Crystal; Space group; System; lab value; Theory; Remark; Result
chalcopyrite BeSiN2; I-42d; -; -; GGA-PBEsol; -; "lowest zone-centre optic mode frequency (negative when imaginary) 433.4 1/cm; average high-frequency dielectric constant 4.614; static refractive index n(0) averaged over directions 2.148; double refraction (ne − no) 0.009"
tetragonal GeO4Si; I41md; +2% [001] uniaxial strain; -; GGA-PBEsol; -; lowest zone-centre optic mode frequency (negative when imaginary) 189.3 1/cm
trigonal GaN3Sc2; P-3m1; (0001) plane strained biaxially by +1%, remaining dimensions unchanged; -; GGA-PBEsol; -; "lowest zone-centre optic mode frequency (negative when imaginary) 111.3 1/cm; average high-frequency dielectric constant 9.745; static refractive index n(0) averaged over directions 3.122"
rhombohedral AlInSb2; R3m; shear strain of +2.25% between the [1-100] and [0001] directions; -; PBEsol+D3; -; lowest zone-centre optic mode frequency (negative when imaginary) 37.42 1/cm
orthorhombic BrMgNiP; Pmm2; -; -; MACE-MPA-0 (machine-learned potential); doubtful: it relaxed to a cell whose proportions differ from the given one's by over 8%; lowest zone-centre optic mode frequency (negative when imaginary) 28.38 1/cm
monoclinic BGaIn2Sb4; Pm; -; -; PET-OMat-S (machine-learned potential); -; lowest zone-centre optic mode frequency (negative when imaginary) 35.37 1/cm
rutile stannic oxide; -; -; -; CHGNet 0.3.0+D3(BJ) (machine-learned potential); -; lowest zone-centre optic mode frequency (negative when imaginary) 83.00 1/cm
B2NP; P-6m2; -; -; PET-OMAD-S+D3(BJ) (machine-learned potential); -; lowest zone-centre optic mode frequency (negative when imaginary) -243.3 1/cm
fluorite-type PtGa2; Fm-3m; -; -; r2SCAN meta-GGA; -; lowest zone-centre optic mode frequency (negative when imaginary) 163.4 1/cm
WMo2; P-3m1; +1.2% biaxial strain in the (0001) plane; -; GGA-PBEsol; -; lowest zone-centre optic mode frequency (negative when imaginary) 170.8 1/cm
B3 aluminium phosphide; -; +3% axial strain along [001] at fixed cross-section; "unstrained AlP (F-43m): refractive index = 3.03 (near the band gap wavelength); unstrained AlP (cubic, F-43m): electronic permittivity = 7.6"; GGA-PBE; -; "lowest zone-centre optic mode frequency (negative when imaginary) 410.1 1/cm; average high-frequency dielectric constant 8.222; static refractive index n(0) averaged over directions 2.867; double refraction (ne − no) 0.028"
Sr2TiSnO6; P4/mmm; -; -; GGA-PBEsol; -; "lowest zone-centre optic mode frequency (negative when imaginary) -149.9 1/cm; average high-frequency dielectric constant 5.048"
tetragonal GePt2SiTi2; P-4m2; +1.5% biaxial strain parallel to (001); -; DFT-LDA; -; lowest zone-centre optic mode frequency (negative when imaginary) 113.2 1/cm
orthorhombic Hf3N8Ti3; Imm2; -; -; GGA-PBE; -; lowest zone-centre optic mode frequency (negative when imaginary) -178.5 1/cm
hexagonal rubidium nickel chloride; P63/mmc; -0.75% biaxial strain parallel to (0001); -; GGA-PBE; -; lowest zone-centre optic mode frequency (negative when imaginary) 33.42 1/cm
AuInSn2; P-3m1; -; -; PET-OMat-S (machine-learned potential); -; lowest zone-centre optic mode frequency (negative when imaginary) 38.93 1/cm
alpha-magnesium metal; -; -; -; vdW-DF-cx; -; lowest zone-centre optic mode frequency (negative when imaginary) 153.1 1/cm
tetragonal IrNa4O4; I4/m; at 15 GPa; -; GGA-PBEsol; -; lowest zone-centre optic mode frequency (negative when imaginary) 156.2 1/cm
L12 Pt3Sn; -; at 5 GPa; -; r2SCAN meta-GGA; -; lowest zone-centre optic mode frequency (negative when imaginary) 94.13 1/cm
rhombohedral Al2GaInSe6; R3; -; -; MACE-MPA-0 (machine-learned potential); -; lowest zone-centre optic mode frequency (negative when imaginary) 56.22 1/cm
cubic Mn3Ni; Pm-3m; -; -; GGA-PBEsol; doubtful; lowest zone-centre optic mode frequency (negative when imaginary) 60.30 1/cm
In2SSe; -; two-dimensional structure, biaxial in-plane strain ε = +1%; -; GGA-PBE; -; lowest zone-centre optic mode frequency (negative when imaginary) 39.75 1/cm
delafossite silver aluminum oxide; R-3m; -1.2% [0001] uniaxial strain; -; GGA-PBEsol; -; lowest zone-centre optic mode frequency (negative when imaginary) 99.10 1/cm
TiAu2; I4/mmm; -0.8% biaxial strain in the (001) plane; -; GGA-PBEsol; -; lowest zone-centre optic mode frequency (negative when imaginary) 123.0 1/cm
trigonal Ge3Si; P-3m1; (11-20) plane strained biaxially by +2%, remaining dimensions unchanged; -; DFT-LDA; -; lowest zone-centre optic mode frequency (negative when imaginary) 51.43 1/cm
orthorhombic MgO4Zn3; Pmm2; -3% biaxial strain parallel to (001); -; BLYP; -; lowest zone-centre optic mode frequency (negative when imaginary) 87.44 1/cm
Li8ZrO6; R-3; -; -; PET-OMat-S+D3(BJ) (machine-learned potential); -; lowest zone-centre optic mode frequency (negative when imaginary) 197.3 1/cm
tetragonal AsIn2P; P-4m2; +2% [001] uniaxial strain; -; PET-OMAD-S (machine-learned potential); -; lowest zone-centre optic mode frequency (negative when imaginary) 60.08 1/cm
cubic Be4SSe3; P-43m; -1% biaxial strain parallel to (111); -; GFN1-xTB (tight binding); -; lowest zone-centre optic mode frequency (negative when imaginary) 167.3 1/cm
orthorhombic CuHgI4K; P222; -; -; GGA-PBE; -; lowest zone-centre optic mode frequency (negative when imaginary) 25.71 1/cm
tetragonal AgIn2LiSe4; I-4; -; -; GGA-PBEsol; -; lowest zone-centre optic mode frequency (negative when imaginary) 38.44 1/cm
PtNi2TeO6; R3; -; -; MACE-MPA-0 (machine-learned potential); -; lowest zone-centre optic mode frequency (negative when imaginary) 137.4 1/cm